Task: estimate the LDA result for Nb$_2$WSi$_2$ (P4/mbm) (remark: doubtful: it includes the strain energy of another functional's geometry).
Answer: ΔH$_f$ -0.5 eV per atom

Task: estimate the HSE06 result for ordered MgS$_{0.6}$Te$_{0.2}$Se$_{0.2}$ (Imm2).
Answer: atomic volume 20 Å³/atom

Task: estimate the r²SCAN+SOC result for gallium incorporated on the silicon sublattice ($\mathrm{Ga_{Si}}$) in La$_2$InSi$_2$ (P4/mbm) (1 in every 12 substituted) (remark: doubtful: it includes the strain energy of another functional's geometry).
Answer: energy of substitution 0.1 eV

Q: What does PBEsol give for the (0001) surface plane of AcAt$_3$ (P6$_3$/m) (slab thickness = 9.8 Å)?
A: The VBM depth below vacuum is 5.6 eV.